DFT results

formula & space group & system & theory & surface energy per unit area [J/m²] \\
\hline
Pt2B & Fddd, #70 & (010) slab, 4.3 Å film & DFT-PBEsol & 1.83 \\